At the r2SCAN on HSE06 geometries level, the complex formed by a vacant gallium site and a sulfur substitutional on nitrogen in GaN (charge -1, spin 1/2, about C1 symmetry, nucleus: Ga with 4 N at 1.94 to 1.95 Å, 4.73 Å from the atom with the most spin) (remark: the isotropic part lacks core polarization; in a test radical the isotropic part was over 25% off the all-electron value) shows a ⁶⁹Ga isotropic hyperfine coupling of 5.30 MHz and an anisotropic part (A∥ − a_iso)/2 of the ⁶⁹Ga hyperfine interaction of 2.20 MHz.
At the DD-PBE0 on HSE06 geometries level, a platinum substitutional on gallium in GaAs (charge 0, spin 3/2, about Td symmetry, nucleus: Ga with 4 As at 2.45 Å, 6.94 Å from the atom with the most spin, mean of 12 alike) (remark: the ground state is unsure; the isotropic part lacks core polarization) shows a ⁶⁹Ga isotropic hyperfine coupling of -2.23 MHz and an anisotropic part (A∥ − a_iso)/2 of the ⁶⁹Ga hyperfine interaction of 0.06 MHz.
According to hybrid DFT (HSE06), a bromine substitutional on oxygen in monoclinic Ga2O3 (charge +2, spin 1/2, on the O site with 3 Ga at a mean 1.91 Å, about C1 symmetry, nucleus: Ga with 6 O at 1.92 to 2.16 Å, 2.16 Å from the atom with the most spin) (remark: this charge is never the stable one; the isotropic part lacks core polarization) has a ⁶⁹Ga isotropic hyperfine coupling of -45.6 MHz and an anisotropic part (A∥ − a_iso)/2 of the ⁶⁹Ga hyperfine interaction of 2.06 MHz.